Simulation summary

BEEF-vdW gives Cd1 Pd10 Zn1 [P4/mmm] a density of states within about 0.4 eV of the Fermi level of 1.233 states/eV per atom.
HSE06 gives Al3 Ir1 [Pnma] a density of states within about 0.4 eV of the Fermi level of 0.191 states/eV per atom.
HISS predicts that Te at the P position (Te_P) in Ba5 P2 Sb1 [Fmmm] (1 in 8) has a density of states within about 0.4 eV of the Fermi level of 0.446 states/eV per atom.
PBEsol predicts that Ti5GeSi2 [Ama2] has a density of states within about 0.4 eV of the Fermi level of 0.708 states/eV per atom.
PBEsol gives Hf2 In1 Pd3 [P-3m1] a density of states within about 0.4 eV of the Fermi level of 0.634 states/eV per atom.
r2SCAN+rVV10 predicts that Ga8 N3 P3 Sb2 [Cm] has a density of states within about 0.4 eV of the Fermi level of 0.087 states/eV per atom.
LAK predicts that neutral antisite Si on the Ag sublattice (Si_Ag) (site 4 of 4) in Ag4 Al8 Ca1 Si1 [P4mm] (28-atom cell) has a density of states within about 0.4 eV of the Fermi level of 0.261 states/eV per atom.
vdW-DF2 gives P3 Rh4 Sr1 [P4/mmm] a density of states within about 0.4 eV of the Fermi level of 0.395 states/eV per atom.
optB88-vdW predicts that Ge substituting for Sn (site 2 of 2) in CuSn2Sb3 [Cc] (1 in 12) has a density of states within about 0.4 eV of the Fermi level of 0.201 states/eV per atom.
HSE06 gives Hf2 Rh1 Ti3 [R-3m] a density of states within about 0.4 eV of the Fermi level of 1.025 states/eV per atom.
WC gives Cu1 In1 Sb1 [F-43m] (remark: doubtful) a density of states within about 0.4 eV of the Fermi level of 0.482 states/eV per atom.
optB88-vdW predicts that Al at the Ni position (Al_Ni) in YbNiSb half-Heusler (1 in 8) (remark: 4f moments left out) has a density of states within about 0.4 eV of the Fermi level of 0.742 states/eV per atom, a net spin moment of the cell of 0.001 μB and a largest spin moment on one atom of 0.000 μB.